Simulation summary

With LDA, we obtain for AuCaAs(11-20) in P6₃mc (4.4 Å film) an ionization energy of 4.34 eV.
With r2SCAN, we obtain for the (100) surface of ScTe4 in P4/mcc (12.6 Å film) an ionization energy of 5.31 eV.
Calculations on a freestanding sheet of CdAt₂ in R-3m (1 layer) with LAK yield an ionization energy of 5.91 eV.
Calculations on Sn₂SrSe₃(10-10) in P-3m1 (3.7 Å film) with PBEsol yield an ionization energy of 4.65 eV.
Calculations on ordered HgSe₀.₅Te₀.₅(010) in Pmn2₁ (9.0 Å film) with HSE06 yield an ionization energy of 5.49 eV.
With HSE06, we obtain for the (001) surface of CdSnGe2O6 in C2/c (10.5 Å film) an ionization energy of 6.19 eV.
With PBEsol, we obtain for Ga₂In₃P₂Sb₃(11-20) in R3m (8.6 Å film) an ionization energy of 4.80 eV.
With PBEsol, we obtain for the (100) surface of MgPbSe2 in C2/m (16.2 Å film) an ionization energy of 4.34 eV.
With r2SCAN, we obtain for Nb₂ZrBaO₈(10-10) in P-3m1 (5.1 Å film) an ionization energy of 6.51 eV.
Calculations on AlCuSSe(010) in Cc (11.5 Å film) with r2SCAN yield an ionization energy of 5.55 eV.
Calculations on the (110) surface of Al2GeTe in I-42d (6.3 Å film) with SCAN yield an ionization energy of 5.05 eV.
Calculations on a freestanding sheet of Y₂GeCl₂ in R-3m (1 layer) with HSE06+D3 yield an ionization energy of 4.49 eV.
Calculations on a freestanding sheet of MoSeTe with r²SCAN+D3(BJ) yield an ionization energy of 5.20 eV.
With PBEsol, we obtain for the (010) surface of ZnInNO in Pmc21 (5.8 Å film) (remark: doubtful: the cells may differ in a second way, such as a distortion that only some of them made, so their differences needn't come from the stated change) an ionization energy of 5.41 eV.
With PBEsol, we obtain for a (100) surface slab of LiKS (about 13 Å thick, with Rb for the outermost K) an ionization energy of 3.84 eV.
With PBEsol, we obtain for a S dopant on a Br site (S(Br)) (next to 3 Pb) in a sheet of Pb₂CaBr₆ (1 in 18) an ionization energy of 6.64 eV.
With HSE06, we obtain for ordered In₀.₄Al₀.₆P(11-20) in R3m (6.0 Å film) an ionization energy of 5.95 eV.
With mBEEF, we obtain for RhBaO₆I(11-20) in P312 (10.5 Å film) an ionization energy of 5.84 eV.
Calculations on the (001) surface of CaZnSn in Pnma (4.0 Å film) with HSE06 yield an ionization energy of 3.03 eV.
With HSE06, we obtain for Ge₂Si₂C(010) in Cm (7.2 Å film) an ionization energy of 5.22 eV.
Calculations on TaZrO₄(001) in P2₁/c (10.5 Å film) with r2SCAN yield an ionization energy of 4.09 eV.
Calculations on the (11-20) surface of NaInSe2 in R-3m (9.9 Å film) with PBEsol yield an ionization energy of 4.95 eV.
With PBEsol, we obtain for CoPTe(010) in P2₁/c (5.8 Å film) an ionization energy of 4.81 eV.
With HSE06, we obtain for a freestanding sheet of Bi₂S₂Se an ionization energy of 6.89 eV.
With r²SCAN+rVV10, we obtain for the (010) surface of Zn2HfO4 in Pbam (4.8 Å film) an ionization energy of 6.10 eV.
With rVV10, we obtain for a freestanding sheet of HPbOI in C2/m (3 layers) an ionization energy of 5.89 eV.
With r2SCAN, we obtain for ZnCd₂SSe₂(11-20) in P3m1 (10.3 Å film) an ionization energy of 6.05 eV.
Calculations on a freestanding sheet of ReTl₂Br₆ in C2/m (1 layer) with LDA (remark: not the ground state) yield an ionization energy of 5.74 eV.
Calculations on a (100) film of HfZrSn2S8 (about 12 Å thick) with optB88-vdW yield an ionization energy of 6.26 eV.
With PBEsol, we obtain for nickel metasilicate(001) in C2/c (7.3 Å film) (remark: doubtful: the cells may differ in a second way, such as a distortion that only some of them made, so their differences needn't come from the stated change) an ionization energy of 5.86 eV.
With LDA, we obtain for TlCs₂Cl₅(100) in I4mm (15.4 Å film) an ionization energy of 7.07 eV.
With SCAN+rVV10, we obtain for AlVO₃(110) in P2₁/m (10.4 Å film) (remark: not the ground state) an ionization energy of 5.11 eV.